ScTi2Al4 (I4/mmm)
functional: r2SCAN+rVV10
volume per atom: 17.4 Å³/atom